Computed values

At the r²SCAN+rVV10 level, SrCa2I6 (C2/m) shows an I 5p electron count per atom (filled states) of 5.7 and an occupied I 5p band centre relative to the VBM of -1.27 eV. At the r2SCAN level, NiAs-type CoSb shows a g(E_F) of 0.49 per eV per atom. According to r2SCAN, YPd2Au3 (Imm2) has a C44 of 62.9 GPa, a C55 of 62.9 GPa and a C66 of 30.3 GPa. At the r²SCAN+rVV10 level, BaIrSb2 (R-3m) shows a Sb 5p electron count per atom (filled states) of 3.7 and a centroid of the occupied Sb 5p PDOS (E_F = 0) of -3.27 eV. According to r²SCAN+U+rVV10, CdMn2I6 (C2/m) has a computed smallest direct band-gap energy E_g,dir of 2.72 eV and a computed E_g (with SOC) of 2.53 eV. According to r2SCAN, SrMg5Al2 (Immm) has a mean Bader effective charge Q_B of Sr of 1.34 e, a mean Bader effective charge Q_B of Mg of 1.08 e and a mean Bader effective charge Q_B of Al of -3.37 e. At the r2SCAN level, Na3AgU2S6 (C2/m) shows a mean Bader effective charge Q_B of Na of 0.87 e, a mean Bader effective charge Q_B of Ag of 0.49 e, a mean Bader effective charge Q_B of U of 2.10 e and a mean Bader effective charge Q_B of S of -1.21 e. According to r2SCAN, HfPd6Pt (P4/mmm) has a B_0 of 197 GPa. At the r²SCAN shifted to the HSE06 gap level, Ba2TiNbS6 (R-3m) shows an index of refraction at 589 nm for light polarized perpendicular to the c-axis of 3.12 and a refractive index n in the crystallographic c direction at λ = 589 nm of 2.77. At the r2SCAN level, Ti4Fe3Ni (Pmmm) shows a C44 of 90.9 GPa, a C55 of 70.4 GPa and a C66 of 68.8 GPa. According to r2SCAN, Ho5S7 (C2/m) has a ρλ along the worst axis of 290 ×10⁻¹⁶ Ω m². According to r²SCAN + spin-orbit coupling, C5H6N2O4 (P-1) has a valence-band spin splitting of 0.00 meV, a valence-band spin-splitting strength α_v of 0.00 eV Å, a conduction band spin-splitting energy of 0.00 meV and a k-linear conduction-band spin-splitting coefficient of 0.00 eV Å. According to r2SCAN, Ba3Cu11 (Immm) has a Cu–Cu nearest-neighbor distance of 2.45 Å and a shortest Ba–Cu bond length of 2.99 Å. At the r²SCAN+U level, Zn2MnTaO6 (P1) shows a hole effective mass m_h* at 9° from the b* axis of 0.87 mₑ, an effective hole mass 13° away from the [10−1] direction of 3.5 mₑ and an effective hole mass 7° away from the [101] direction of 5.2 mₑ. At the r2SCAN level, NbCrPd6 (P4/mmm) shows a shortest Nb–Pd bond length of 2.75 Å, a Pd–Pd nearest-neighbor distance of 2.75 Å and a shortest Cr–Pd bond length of 2.78 Å. At the HSE06 level, Ba2PdIr3O12 (R-3m) shows a computed E_gap of 0.0 eV. At the r2SCAN level, Rb2NaInO3 (Cmme) shows a V_zz(Na) of -1.32 ×10²¹ V/m², an asymmetry parameter of the electric field gradient at Na of 0.27, a Na quadrupolar coupling magnitude of 3.33 MHz, a position of the highest-frequency peak in the sodium NQR spectrum of 1.69 MHz, a V_zz(In) of -11.5 ×10²¹ V/m² and an asymmetry parameter of the electric field gradient at In of 0.43. According to r²SCAN+rVV10, ordered CaTe0.5Se0.5 (P4/mmm) has a hull distance of 49 meV per atom, an atomisation energy per atom of 4.49 eV per atom, a density of 4.10 g/cm3 and a SOC-corrected formation energy of -2.077 eV per atom. At the r2SCAN level, Cu3AuAl2 (C2/m) shows an average QTAIM atomic volume of Cu of 13.5 Å3, an average QTAIM atomic volume of Au of 24.9 Å3 and an average QTAIM atomic volume of Al of 8.0 Å3. At the r²SCAN+rVV10 level, C16H4N2S2F6 (P-1) shows an electron effective mass of 17.00 mₑ. According to r²SCAN+rVV10, NdUH2Br4 (P-6m2) has a total mag. moment w/o 4f contribution of 0.00 μB per formula unit. According to r2SCAN, Ti3IrO (I4/mcm) has a shortest Ti–O bond length of 2.05 Å and a shortest Ti–Ir bond length of 2.61 Å. At the r2SCAN level, Ca2Mg5Zn4 (Immm) shows a Zn quadrupolar coupling magnitude of 7.64 MHz and a position of the highest-frequency peak in the zinc NQR spectrum of 2.08 MHz. At the r2SCAN level, Eu3Cu8Sn4 (P63mc) shows an average QTAIM atomic volume of Eu of 20.4 Å3, an average QTAIM atomic volume of Cu of 15.0 Å3 and an average QTAIM atomic volume of Sn of 25.5 Å3. According to r²SCAN+rVV10, In5P3S3 (Pmm2) has a volume per atom of 26 A^3/atom. At the r2SCAN level, YPd4Au5 (C2/m) shows a real part of the dielectric constant at a wavelength of 633 nm of -4.1 and an ε_2 at 633 nm of 19. At the r2SCAN level, AgZn6Ga (Amm2) shows an ε_2^inter(0.5 eV) of 249, an ε_2^inter(0.75 eV) of 117, an ε_2^inter(1 eV) of 63, an ε_2^inter(1.25 eV) of 35, an ε_2^inter(1.5 eV) of 20 and an ε_2^inter(2 eV) of 8.0. At the r²SCAN + spin-orbit coupling level, Fr2SnCl6 (Fm-3m) shows a valence-band spin splitting of 0.00 meV, a valence-band spin-splitting strength α_v of 0.00 eV Å, a conduction band spin-splitting energy of 0.00 meV and a k-linear conduction-band spin-splitting coefficient of 0.00 eV Å. According to r2SCAN, La5In2Sn2 (Cmce) has an E_f of -0.7 eV per atom. At the r2SCAN level, Rh2AuZn3 (Cmmm) shows a ρλ along the worst axis of 22.5 ×10⁻¹⁶ Ω m². At the r²SCAN+rVV10 level, Ba4RhO2 (Cmcm) shows a Ba 5d contribution to N(E_F) in states per eV per Ba atom of 0.48, a Rh 4d contribution to N(E_F) in states per eV per Rh atom of 0.15 and an O 2p contribution to N(E_F) in states per eV per O atom of 0.055. At the r²SCAN+rVV10 level, RbLa2AgTe4 (Cmcm) shows a hull distance of 4 meV per atom, an atomisation energy per atom of 4.29 eV per atom, a density of 5.65 g/cm3 and a SOC-corrected formation energy of -1.478 eV per atom.